Calculated properties

Crystal; System; Functional; Remark; Result
interstitial F in amorphous InGaZnO4 (cooled at 3 K/ps); at a site where it rests at charge -1 as a fluoride ion, with F bonded to Zn at 1.96 Å, Zn at 2.02 Å, Ga at 2.28 Å, Fermi level at the conduction band minimum, against ½F2; HISS; "a learned potential made the glass; not checked against measurements; one site in one model; includes a lasting rearrangement of the glass"; formation energy in charge state -1 -3.19 eV
CHC on the (0001) surface of ruthenium precovered with 7.9 CO species per nm²; 1.02 nm² cell; RPBE//rev-vdW-DF2; the same calculation in rev-vdW-DF2 missed its lab check on clean surfaces; "formation energy referenced to gas-phase CH4 and H2 3.73 eV; change in E_ads with respect to the pristine surface (positive = less strongly bound) 1.15 eV"
Rh(cyclo[C(CHCH3)CHCHCHCH])(chd) adsorbed on Rh(211); chd: 1,3-cyclohexadiene; RPBE//rev-vdW-DF2; "the same calculation in rev-vdW-DF2 missed its lab check; some starts fell apart, so it may be short-lived"; formation energy relative to Rh(s), CH4(g) and H2(g) 14.20 eV
AlF2_ads on molybdenum (111); -; optB88-vdW//rev-vdW-DF2; the same calculation in rev-vdW-DF2 missed its lab check; formation energy relative to Al(s), HF(g) and H2(g) -5.11 eV